{"formula": "Cu2FeNi4", "sg": "C2/m", "xc": "LDA", "density of states N(E) averaged over approximately E_F ± 0.2 eV [states/eV per atom]": 1.012, "spin polarization around the Fermi energy [%]": -58.73, "maximum spin magnetic moment on a single atom [μ_B]": 2.552}
{"formula": "LaCo2B2", "sg": "I4/mmm", "case": "+3% uniaxial strain along [001]", "xc": "LAK", "density of states N(E) averaged over approximately E_F ± 0.2 eV [states/eV per atom]": 0.435}
{"formula": "HfS2Se2Sn", "sg": "C2/m", "xc": "r2SCAN+rVV10", "density of states N(E) averaged over approximately E_F ± 0.2 eV [states/eV per atom]": 0.110, "G_H [GPa]": 19.07, "Hill-averaged Young's modulus [GPa]": 47.80, "Voigt-Reuss-Hill Poisson ratio ν_VRH": 0.253}
{"formula": "Fe4Ge3Si", "sg": "Im-3m", "xc": "LDA", "remark": "doubtful", "density of states N(E) averaged over approximately E_F ± 0.2 eV [states/eV per atom]": 0.403}
{"formula": "BaCaTaNbO6", "sg": "F-43m", "case": "+1% uniaxial strain along [001]", "xc": "SOGGA", "density of states N(E) averaged over approximately E_F ± 0.2 eV [states/eV per atom]": 0.250, "total energy per atom referenced to zero strain [meV/atom]": 1.275, "applied uniaxial stress (σ > 0 for tension) [GPa]": 3.309}
{"formula": "Au3BiTe4", "sg": "C2/m", "xc": "PBEsol", "density of states N(E) averaged over approximately E_F ± 0.2 eV [states/eV per atom]": 0.356}
{"formula": "Bi5InMg2", "sg": "I4/mmm", "xc": "HSE06", "density of states N(E) averaged over approximately E_F ± 0.2 eV [states/eV per atom]": 0.471, "elastic stiffness constant C13 [GPa]": 54.08, "elastic stiffness constant C33 [GPa]": 33.20, "elastic stiffness constant C44 [GPa]": 0.69}
{"formula": "β1-Cu3Al", "sg": "Fm-3m", "case": "+1.5% biaxial strain in the (110) plane", "xc": "r2SCAN+D3(BJ)", "density of states N(E) averaged over approximately E_F ± 0.2 eV [states/eV per atom]": 0.257, "average Fermi velocity [10⁵ m/s]": 12.21}
{"formula": "Fe4Mn5Ru", "sg": "P4/mmm", "xc": "LDA", "density of states N(E) averaged over approximately E_F ± 0.2 eV [states/eV per atom]": 1.196, "spin polarization around the Fermi energy [%]": 50.14, "maximum spin magnetic moment on a single atom [μ_B]": 1.937}
{"formula": "FeMoV6", "sg": "P4/mmm", "case": "(001) plane strained biaxially by +2.4%", "xc": "WC", "density of states N(E) averaged over approximately E_F ± 0.2 eV [states/eV per atom]": 1.049}
{"formula": "Al4CuMn3", "sg": "Pmmm", "case": "(001) plane strained biaxially by +2.4%", "xc": "BLYP", "density of states N(E) averaged over approximately E_F ± 0.2 eV [states/eV per atom]": 0.883, "spin polarization around the Fermi energy [%]": -42.17, "maximum spin magnetic moment on a single atom [μ_B]": 1.868}
{"formula": "GeHf3Ni2Si3", "sg": "Cm", "xc": "HSE06", "density of states N(E) averaged over approximately E_F ± 0.2 eV [states/eV per atom]": 0.237}
{"formula": "Ti4W5", "sg": "P-3m1", "case": "(10-10) plane strained biaxially by +1%", "xc": "r2SCAN", "density of states N(E) averaged over approximately E_F ± 0.2 eV [states/eV per atom]": 1.228, "total energy per atom referenced to zero strain [meV/atom]": 3.223, "mean in-plane normal stress in the tension-positive convention [GPa]": 2.885}
{"formula": "CoGe2", "sg": "C2/m", "case": "constrained to the RuGe2 lattice", "xc": "PBEsol", "density of states N(E) averaged over approximately E_F ± 0.2 eV [states/eV per atom]": 0.569}
{"formula": "Cu2Ir2Pt3", "sg": "R3m", "xc": "PBEsol", "remark": "doubtful", "density of states N(E) averaged over approximately E_F ± 0.2 eV [states/eV per atom]": 1.102}
{"formula": "Ba2F2IrRhSb2", "sg": "P-4m2", "xc": "HSE06", "density of states N(E) averaged over approximately E_F ± 0.2 eV [states/eV per atom]": 0.323}
{"formula": "Np", "sg": "P4/nmm", "case": "(001) plane strained biaxially by +1%", "xc": "AM05", "density of states N(E) averaged over approximately E_F ± 0.2 eV [states/eV per atom]": 2.292, "average Fermi velocity [10⁵ m/s]": 1.999}
{"formula": "Mo4Se3", "sg": "R-3m", "xc": "r2SCAN", "density of states N(E) averaged over approximately E_F ± 0.2 eV [states/eV per atom]": 0.497}
{"formula": "AlO6V2", "sg": "C2/m", "xc": "optPBE-vdW", "density of states N(E) averaged over approximately E_F ± 0.2 eV [states/eV per atom]": 0.393, "spin polarization around the Fermi energy [%]": 84.58, "maximum spin magnetic moment on a single atom [μ_B]": 0.489}
{"formula": "Mn5Pd", "sg": "Pmmm", "xc": "TASK", "density of states N(E) averaged over approximately E_F ± 0.2 eV [states/eV per atom]": 0.925}
{"formula": "Cl2CuO2Sr2", "sg": "I4/mmm", "case": "+3% [110] uniaxial strain, lateral dimensions fixed", "xc": "r2SCAN", "density of states N(E) averaged over approximately E_F ± 0.2 eV [states/eV per atom]": 0.129, "total energy per atom referenced to zero strain [meV/atom]": 7.760, "applied uniaxial stress (σ > 0 for tension) [GPa]": 4.780}
{"formula": "W3In", "sg": "P4/mmm", "xc": "PBEsol", "density of states N(E) averaged over approximately E_F ± 0.2 eV [states/eV per atom]": 0.540, "G_H [GPa]": 85.49, "Hill-averaged Young's modulus [GPa]": 225.6, "elastic stiffness constant C11 [GPa]": 280.8, "elastic stiffness constant C12 [GPa]": 206.3, "elastic stiffness constant C13 [GPa]": 163.8}
{"formula": "PtNi3Ge4", "sg": "Pm", "xc": "BLYP", "density of states N(E) averaged over approximately E_F ± 0.2 eV [states/eV per atom]": 0.415}
{"formula": "AsC2Nb4Zn", "sg": "P-6m2", "xc": "r2SCAN", "density of states N(E) averaged over approximately E_F ± 0.2 eV [states/eV per atom]": 0.339}
{"formula": "Co2LaNSi", "sg": "Cmcm", "xc": "PBEsol", "density of states N(E) averaged over approximately E_F ± 0.2 eV [states/eV per atom]": 0.989}
{"formula": "InSSc2", "sg": "R3m", "case": "sheared by +3.38% between the [0001] and [1-100] axes", "xc": "N12", "density of states N(E) averaged over approximately E_F ± 0.2 eV [states/eV per atom]": 0.557, "average Fermi velocity [10⁵ m/s]": 3.475, "total energy per atom referenced to zero strain [meV/atom]": 4.207, "shear stress component [GPa]": 1.998}
{"formula": "FeTiV3Zr", "sg": "R3m", "xc": "HSE06", "density of states N(E) averaged over approximately E_F ± 0.2 eV [states/eV per atom]": 0.612}
{"formula": "Ti3Pd2PtIn3", "sg": "P-62m", "xc": "HSE06", "density of states N(E) averaged over approximately E_F ± 0.2 eV [states/eV per atom]": 0.266, "spin polarization around the Fermi energy [%]": 8.60, "maximum spin magnetic moment on a single atom [μ_B]": 0.726}
{"formula": "AgSe", "sg": "I4/m", "case": "-1.2% [001] uniaxial strain", "xc": "PBEsol", "density of states N(E) averaged over approximately E_F ± 0.2 eV [states/eV per atom]": 0.314, "total energy per atom referenced to zero strain [meV/atom]": 1.378, "applied uniaxial stress (σ > 0 for tension) [GPa]": -1.612}
{"formula": "CoFeSn", "sg": "P6_3/mmc", "xc": "PBEsol", "density of states N(E) averaged over approximately E_F ± 0.2 eV [states/eV per atom]": 1.213, "spin polarization around the Fermi energy [%]": -59.16, "maximum spin magnetic moment on a single atom [μ_B]": 2.509}
{"formula": "Mo5Nb3", "sg": "Imm2", "xc": "PBEsol", "density of states N(E) averaged over approximately E_F ± 0.2 eV [states/eV per atom]": 0.510, "G_H [GPa]": 103.1, "Hill-averaged Young's modulus [GPa]": 271.1, "Voigt-Reuss-Hill Poisson ratio ν_VRH": 0.314, "longitudinal sound velocity v_l (polycrystalline) [km s⁻¹]": 6.231, "v_t (polycrystal) [km s⁻¹]": 3.243}
{"formula": "La2Rh3Cd", "sg": "R-3m", "xc": "LDA", "density of states N(E) averaged over approximately E_F ± 0.2 eV [states/eV per atom]": 0.586}